Relaxed structures from a DFT study of Mg on Al's site at the Al core of the 90° Shockley partial in AlAs (F-43m)

They can include metastable forms and reference structures, such as a clean host or a free molecule. Learned potentials proposed many of the starting structures, and made any amorphous part.

The defect in the dipole's cell (Al287As288Mg, charge +3), relaxed in r2SCAN:
576
Lattice="19.6482 -19.728 0.0167 22.0094 19.728 -0.0284 0 0 16.0645" pbc="T T T"
As 10.99 -10.286 0.015
As 17.979 -10.268 0.007
Al 20.302 -9.453 0.006
Al 27.212 -9.454 0.007
As 20.333 -6.988 0.015
As 27.226 -7.002 0.015
Al 22.655 -6.168 0.012
Al 29.533 -6.205 0.033
Al 15.69 -6.142 0.003
As 22.777 -3.703 0.014
As 29.598 -3.741 0.026
Al 18.17 -2.872 0.009
Al 25.102 -2.868 0.003
As 18.484 -0.418 0.022
Al 20.845 0.426 -0.003
As 35.489 2.832 0
As 21.184 2.871 0.013
As 14.439 3.067 0.023
Al 23.523 3.707 0.004
Al 16.724 3.801 0.039
As 30.655 6.102 0.036
As 16.773 6.233 0.031
As 23.633 6.164 0.006
Al 12.175 7.046 0.007
Al 19.073 7.023 0.017
Al 25.965 6.972 0.006
Al 32.994 6.953 -0.003
As 25.994 9.435 -0.003
As 12.162 9.47 0.01
As 19.075 9.47 0.015
Al 28.321 10.245 0.004
Al 14.468 10.253 0.044
Al 21.376 10.288 0
As 21.324 12.747 -0.011
As 28.286 12.711 -0.018
Al 16.725 13.501 0.001
Al 23.63 13.56 -0.021
Al 30.639 3.622 0.098
As 14.432 12.692 0.084
Al 31.917 -3.011 0.234
Al 13.951 0.706 0.368
As 32.477 -0.605 0.742
Al 11.612 0.684 1.471
As 34.783 -0.61 1.739
As 12.243 -3.596 1.926
As 28.837 -0.475 1.947
As 6.909 -0.44 1.911
Al 4.545 0.418 1.948
Al 24.342 0.424 1.943
Al 39.35 0.436 1.937
As 11.017 3.012 1.932
Al 6.515 3.756 1.912
As 22.04 19.312 1.924
As 17.003 -16.84 1.994
Al 19.315 -16.014 1.989
As 19.189 -13.558 2.002
As 26.086 -13.535 1.99
Al 14.484 -12.763 2.01
Al 21.498 -12.738 1.996
As 14.473 -10.276 2.007
As 21.456 -10.281 2.009
As 28.342 -10.265 2.019
Al 23.764 -9.46 2.007
Al 30.652 -9.496 2.028
Al 9.827 -9.436 2.026
Al 16.809 -9.444 2.014
As 30.639 -7.069 2.029
As 16.838 -6.967 2.022
As 23.785 -7.002 2.016
As 9.837 -6.941 2.005
Al 19.181 -6.16 2.021
Al 26.091 -6.185 2.017
Al 12.181 -6.092 1.982
As 5.006 -3.714 2.001
As 19.298 -3.691 2.027
As 26.184 -3.724 2.012
Al 35.147 -3.04 2.016
Al 7.332 -2.9 1.999
Al 21.649 -2.867 2.015
Al 28.491 -2.931 2.024
Al 14.674 -2.843 2.017
As 21.974 -0.413 1.998
As 4.256 2.87 1.969
As 17.769 2.877 2.04
As 24.687 2.869 2.001
Al 34.208 3.579 2.013
Al 20.08 3.71 2.031
Al 27.059 3.671 2.006
Al 13.281 3.869 2.003
As 27.14 6.138 2.01
As 34.158 6.074 1.996
As 20.183 6.166 2.024
As 13.315 6.287 2.028
Al 29.487 6.941 2.047
Al 8.725 7.031 1.981
Al 15.628 7.03 2.037
Al 22.494 6.996 2.017
As 29.512 9.427 2.014
As 15.622 9.463 2.046
As 22.52 9.456 2.01
Al 17.921 10.274 2.024
Al 24.836 10.271 2.004
As 17.872 12.723 2.019
As 24.798 12.735 1.991
Al 27.116 13.548 1.989
Al 20.162 13.556 1.999
As 20.043 16.015 1.978
Al 22.329 16.851 1.964
Al 32.931 -6.29 2.134
As 15.186 -0.428 2.14
Al 17.485 0.427 2.085
As 31.771 2.777 2.153
As 32.886 -3.856 2.273
Al 31.071 0.411 2.478
As 11.567 -0.344 3.793
As 38.137 -0.417 3.89
Al 27.682 0.412 3.901
Al 35.751 0.421 3.872
Al 7.55 0.638 3.929
Al 9.942 3.807 3.941
As 20.464 -16.852 4.001
Al 22.755 -16.016 3.995
As 15.688 -13.561 4.013
As 22.641 -13.567 4.01
Al 18.015 -12.736 4.011
Al 24.931 -12.738 4.007
As 10.993 -10.296 4.026
As 17.979 -10.271 4.018
As 24.89 -10.293 4.02
Al 20.303 -9.456 4.019
Al 27.186 -9.481 4.023
Al 13.316 -9.424 4.017
As 20.332 -6.993 4.025
As 27.179 -7.047 4.028
As 13.335 -6.932 4.008
Al 29.493 -6.326 4.035
Al 22.653 -6.173 4.024
Al 8.67 -6.079 4.01
Al 15.69 -6.132 4.04
As 29.481 -3.911 4.016
As 36.284 -3.762 4.045
As 22.766 -3.71 4.022
As 8.686 -3.553 3.989
Al 3.786 -2.898 3.997
Al 18.17 -2.857 4.045
Al 25.087 -2.883 4.015
Al 11.13 -2.799 3.97
As 3.457 -0.437 3.961
As 25.373 -0.427 3.985
Al 1.128 0.423 3.966
Al 20.889 0.422 4.047
As 28.211 2.831 4.035
As 14.322 2.891 3.998
As 21.207 2.87 4.031
As 35.471 2.861 3.999
As 7.637 3.019 3.974
Al 16.638 3.709 4.035
Al 23.54 3.705 4.015
Al 37.814 3.705 3.971
As 9.869 6.236 3.993
As 16.728 6.163 4.039
As 23.649 6.168 4.018
Al 32.995 6.941 4.011
Al 12.168 7.049 4.029
Al 19.037 6.983 4.029
Al 25.98 6.986 4.015
As 19.057 9.437 4.026
As 12.15 9.476 4.034
As 26.019 9.459 4.009
Al 21.36 10.269 4.017
Al 28.349 10.287 4.014
As 21.314 12.729 4.006
As 28.347 12.777 3.993
Al 16.723 13.511 4.034
Al 23.619 13.547 3.996
As 23.495 16.009 3.976
Al 18.882 16.857 3.975
As 15.784 -3.656 4.064
As 18.53 -0.409 4.113
Al 13.998 0.437 4.096
Al 30.625 3.617 4.149
As 30.651 6.097 4.078
Al 14.469 10.23 4.06
As 14.447 12.661 4.099
Al 31.692 -3.035 4.275
As 31.173 -0.62 4.808
As 28.859 -0.619 5.783
As 34.813 -0.475 5.913
Al 39.306 0.426 5.914
Al 10.991 0.682 5.854
As 22.013 19.313 5.936
As 16.979 -16.847 6.011
Al 19.299 -16.02 6.013
As 19.178 -13.562 6.023
As 26.083 -13.527 6.025
Al 14.521 -12.726 6.027
Al 21.489 -12.743 6.025
As 14.492 -10.252 6.026
As 21.446 -10.286 6.031
As 28.342 -10.26 6.031
Al 23.754 -9.47 6.033
Al 9.828 -9.439 6.032
Al 16.825 -9.441 6.031
As 16.857 -6.973 6.038
As 23.769 -7.014 6.037
As 9.835 -6.943 6.021
Al 19.195 -6.164 6.038
Al 26.076 -6.214 6.039
Al 12.176 -6.097 6.027
As 26.143 -3.763 6.033
As 5.009 -3.714 5.999
As 19.316 -3.702 6.045
As 12.229 -3.595 6.034
Al 28.453 -3.037 6.013
Al 7.334 -2.898 5.973
Al 21.662 -2.873 6.038
Al 35.125 -2.937 6.034
As 6.898 -0.435 5.961
As 22.001 -0.423 6.048
Al 4.536 0.423 5.97
Al 24.331 0.434 6.017
As 4.25 2.873 5.988
As 17.743 2.872 6.044
As 24.675 2.879 6.03
As 11.02 3.057 6.002
Al 20.068 3.7 6.032
Al 27.032 3.694 6.022
Al 34.288 3.691 6.043
Al 6.503 3.766 6.026
Al 13.343 3.808 6.021
As 13.31 6.235 6.029
As 20.175 6.159 6.034
As 27.133 6.156 6.029
As 34.207 6.153 6.017
Al 8.722 7.034 6.003
Al 15.621 7.009 6.048
Al 22.491 6.988 6.025
As 22.52 9.45 6.022
As 29.509 9.442 6.028
Al 17.918 10.254 6.034
Al 24.838 10.266 6.016
As 17.877 12.701 6.03
As 24.799 12.732 6.002
Al 27.118 13.546 5.996
Al 20.159 13.556 6.011
As 20.036 16.018 5.986
Al 22.322 16.853 5.979
Al 30.648 -9.476 6.057
As 30.637 -7.045 6.063
Al 32.941 -6.283 6.117
Al 14.634 -2.799 6.084
Al 17.329 0.437 6.1
Al 29.476 6.964 6.062
As 15.616 9.446 6.065
As 32.905 -3.846 6.2
As 14.904 -0.335 6.234
As 31.953 2.833 6.17
Al 32.597 0.456 6.483
As 10.207 -0.458 7.792
Al 27.926 0.417 7.921
Al 35.969 0.399 7.876
As 20.471 -16.854 8.018
Al 22.767 -16.023 8.03
As 15.69 -13.557 8.037
As 22.654 -13.568 8.031
Al 18.015 -12.733 8.036
Al 24.945 -12.726 8.045
As 10.992 -10.286 8.044
As 17.979 -10.268 8.042
As 24.91 -10.275 8.042
Al 20.302 -9.452 8.042
Al 27.211 -9.453 8.044
Al 13.318 -9.43 8.038
As 27.225 -7.001 8.047
As 13.345 -6.942 8.032
Al 8.607 -6.175 8.029
Al 22.655 -6.167 8.047
Al 15.698 -6.147 8.048
As 36.278 -3.785 8.022
As 8.523 -3.708 8.009
As 22.777 -3.702 8.048
Al 3.803 -2.89 8.011
Al 10.852 -2.864 7.965
Al 25.102 -2.867 8.036
As 3.494 -0.428 8.005
As 25.536 -0.422 7.966
As 38.278 -0.429 7.956
Al 1.132 0.419 7.986
Al 20.863 0.424 8.036
Al 7.942 0.456 7.978
As 35.489 2.832 8.034
As 7.667 2.899 7.99
As 21.19 2.871 8.043
As 28.243 2.853 8.008
As 14.42 3.014 8.049
Al 23.526 3.709 8.035
Al 37.815 3.709 8.006
Al 9.895 3.843 8.029
As 23.636 6.166 8.037
As 9.868 6.262 8.009
Al 12.175 7.038 8.034
Al 19.063 7.012 8.044
Al 25.968 6.975 8.037
Al 32.994 6.952 8.028
As 25.998 9.44 8.028
As 12.16 9.463 8.035
As 19.069 9.461 8.045
Al 21.371 10.283 8.03
Al 28.326 10.252 8.036
As 21.321 12.743 8.019
As 28.294 12.722 8.012
Al 16.723 13.498 8.032
Al 23.627 13.558 8.009
As 23.507 16.021 7.986
Al 18.887 16.835 8
As 20.332 -6.988 8.05
Al 29.532 -6.205 8.065
As 15.809 -3.675 8.062
As 29.596 -3.74 8.057
Al 18.184 -2.872 8.058
As 18.517 -0.422 8.058
Al 30.64 3.622 8.13
Al 16.708 3.775 8.054
As 30.656 6.103 8.066
As 16.76 6.212 8.056
Al 14.466 10.248 8.072
As 14.43 12.688 8.114
Al 31.916 -3.011 8.265
Al 13.905 0.639 8.357
As 32.477 -0.605 8.773
Al 11.573 0.629 9.517
As 34.781 -0.611 9.772
As 17.003 -16.841 10.03
Al 19.316 -16.015 10.03
As 19.189 -13.558 10.038
As 26.102 -13.567 10.04
Al 14.483 -12.765 10.046
Al 21.498 -12.74 10.04
As 14.474 -10.278 10.047
As 21.457 -10.281 10.045
Al 23.764 -9.459 10.049
As 9.833 -6.944 10.037
Al 12.167 -6.06 10.016
As 4.996 -3.714 10.024
As 26.185 -3.723 10.044
As 12.198 -3.541 9.978
Al 35.147 -3.041 10.048
Al 7.311 -2.88 10.023
As 28.837 -0.474 9.98
As 6.99 -0.419 10.03
As 21.984 -0.414 10.04
Al 4.627 0.416 10.02
Al 24.349 0.424 9.98
Al 39.349 0.436 9.976
As 4.283 2.864 10.013
As 24.688 2.869 10.034
As 11.026 2.993 9.978
Al 34.207 3.579 10.045
Al 6.563 3.71 10.026
Al 27.06 3.67 10.038
Al 13.268 3.886 9.991
As 27.14 6.137 10.041
As 34.156 6.074 10.028
Al 8.73 7.025 10.032
Al 22.494 6.996 10.045
As 29.511 9.425 10.045
As 22.519 9.456 10.04
Al 24.835 10.27 10.034
As 17.873 12.725 10.05
As 24.795 12.734 10.02
Al 27.112 13.548 10.018
Al 20.163 13.557 10.03
As 20.045 16.016 10.009
Al 22.331 16.851 9.997
As 22.036 19.31 9.973
As 28.344 -10.269 10.051
Al 30.653 -9.498 10.058
Al 9.827 -9.438 10.053
Al 16.81 -9.449 10.052
As 30.639 -7.071 10.058
As 16.843 -6.973 10.065
As 23.786 -7.001 10.051
Al 19.184 -6.163 10.06
Al 26.092 -6.184 10.05
As 19.306 -3.695 10.073
Al 14.647 -2.855 10.069
Al 21.655 -2.867 10.053
Al 28.492 -2.931 10.056
As 15.19 -0.43 10.146
Al 17.512 0.433 10.105
As 17.768 2.884 10.067
Al 20.083 3.713 10.056
As 20.182 6.168 10.052
As 13.315 6.298 10.056
Al 29.487 6.94 10.077
Al 15.63 7.035 10.058
As 15.623 9.468 10.075
Al 17.922 10.276 10.053
Al 32.931 -6.29 10.164
As 31.771 2.777 10.185
As 32.886 -3.857 10.303
Al 31.072 0.411 10.509
As 10.765 -0.314 11.706
As 38.132 -0.418 11.924
Al 8.286 0.448 11.947
Al 27.685 0.412 11.936
Al 35.747 0.42 11.905
As 20.477 -16.852 12.035
Al 22.776 -16.027 12.035
As 15.687 -13.563 12.047
As 22.651 -13.574 12.044
Al 24.947 -12.752 12.046
Al 18.013 -12.739 12.045
Al 13.309 -9.414 12.047
As 13.322 -6.914 12.038
Al 8.627 -6.134 12.043
As 29.483 -3.913 12.048
As 8.576 -3.653 12.022
Al 3.793 -2.894 12.031
Al 25.092 -2.883 12.049
Al 10.912 -2.763 11.96
As 3.486 -0.437 11.999
As 25.377 -0.427 12.022
Al 1.153 0.424 12
As 7.736 2.869 12.008
As 35.469 2.861 12.032
As 14.335 3.044 12.041
Al 23.538 3.703 12.046
Al 37.812 3.703 12.004
Al 9.973 3.794 12.035
As 9.891 6.231 12.026
As 23.643 6.163 12.049
Al 32.994 6.942 12.043
Al 25.974 6.977 12.047
As 26.005 9.445 12.04
Al 21.367 10.277 12.048
Al 28.333 10.264 12.046
As 21.318 12.736 12.038
As 28.313 12.741 12.025
Al 23.622 13.552 12.028
As 23.5 16.012 12.007
Al 18.885 16.857 12.007
As 10.99 -10.295 12.058
As 17.981 -10.275 12.053
As 24.895 -10.302 12.054
Al 20.304 -9.459 12.053
Al 27.189 -9.483 12.056
As 20.336 -6.996 12.06
As 27.181 -7.048 12.06
Al 29.495 -6.328 12.066
Al 22.655 -6.172 12.058
Al 15.682 -6.135 12.074
As 36.286 -3.76 12.077
As 15.772 -3.656 12.103
As 22.772 -3.71 12.058
Al 18.164 -2.86 12.082
As 18.519 -0.408 12.149
Al 20.889 0.424 12.082
Al 14.299 0.647 12.095
As 28.211 2.831 12.068
As 21.202 2.872 12.061
Al 16.681 3.769 12.06
As 30.649 6.096 12.11
As 16.744 6.208 12.07
Al 19.055 7.003 12.058
Al 12.172 7.063 12.066
As 12.156 9.488 12.063
As 19.065 9.453 12.057
Al 14.474 10.237 12.091
As 14.45 12.667 12.13
Al 16.726 13.514 12.066
Al 30.624 3.617 12.181
Al 31.693 -3.036 12.307
As 31.175 -0.62 12.84
As 28.862 -0.62 13.816
As 34.811 -0.475 13.946
As 7.014 -0.413 13.907
Al 39.307 0.426 13.942
As 16.98 -16.848 14.041
Al 19.301 -16.022 14.039
As 26.109 -13.57 14.043
Al 12.148 -6.06 14.044
As 5.003 -3.715 14.037
As 12.136 -3.543 14.025
Al 28.456 -3.039 14.046
Al 7.318 -2.873 14.023
Al 4.651 0.416 13.963
As 4.29 2.863 14.012
As 11.065 2.99 14.043
Al 6.572 3.703 14.006
As 34.204 6.154 14.05
Al 8.735 7.03 14.027
Al 24.836 10.265 14.049
As 24.796 12.731 14.036
Al 27.114 13.545 14.032
Al 20.165 13.563 14.044
As 20.041 16.023 14.019
Al 22.328 16.854 14.011
As 22.013 19.312 13.957
As 19.179 -13.564 14.054
Al 14.518 -12.724 14.057
Al 21.491 -12.746 14.051
As 21.449 -10.288 14.062
As 28.346 -10.262 14.062
As 14.489 -10.249 14.052
Al 23.756 -9.469 14.059
Al 30.651 -9.476 14.09
Al 9.825 -9.446 14.067
Al 16.823 -9.442 14.061
As 9.823 -6.955 14.052
As 16.856 -6.974 14.067
As 23.771 -7.014 14.068
As 30.639 -7.045 14.095
Al 19.194 -6.166 14.068
Al 26.079 -6.215 14.07
As 26.146 -3.764 14.067
As 19.318 -3.703 14.074
Al 21.663 -2.873 14.069
Al 35.126 -2.937 14.067
Al 14.557 -2.823 14.09
As 21.996 -0.423 14.082
Al 24.329 0.434 14.05
Mg 11.509 0.477 14.063
Al 17.33 0.47 14.124
As 17.739 2.898 14.077
As 24.671 2.878 14.062
Al 20.075 3.707 14.065
Al 27.03 3.692 14.055
Al 34.286 3.692 14.075
Al 13.284 3.872 14.1
As 20.177 6.166 14.068
As 27.129 6.152 14.062
As 13.332 6.289 14.066
Al 15.638 7.038 14.089
Al 22.493 6.989 14.058
Al 29.474 6.959 14.095
As 29.504 9.436 14.061
As 15.627 9.47 14.099
As 22.519 9.451 14.055
Al 17.929 10.268 14.068
As 17.883 12.712 14.063
Al 32.942 -6.282 14.15
As 32.906 -3.846 14.232
As 31.951 2.833 14.203
As 14.798 -0.328 14.254
Al 32.596 0.456 14.516
Al 35.97 0.4 15.907
As 20.474 -16.854 16.041
Al 22.771 -16.026 16.029
Al 24.949 -12.729 16.039
As 13.337 -6.935 16.038
As 8.509 -3.732 16.042
Al 3.807 -2.889 16.043
As 10.211 -0.51 16.016
As 3.504 -0.427 15.974
As 25.535 -0.422 15.998
As 38.279 -0.429 15.985
Al 1.14 0.419 15.995
Al 7.993 0.441 15.963
Al 27.925 0.416 15.952
As 7.697 2.89 16.02
As 28.242 2.852 16.041
Al 37.814 3.71 16.035
Al 9.933 3.839 15.994
As 9.873 6.263 16.041
As 23.51 16.023 16.023
Al 18.888 16.836 16.032
As 15.689 -13.556 16.066
As 22.657 -13.57 16.053
Al 18.015 -12.733 16.065
As 24.912 -10.277 16.063
Al 13.315 -9.425 16.06
Al 8.596 -6.188 16.06
As 36.28 -3.783 16.055
As 15.791 -3.667 16.057
Al 10.827 -2.863 16.051
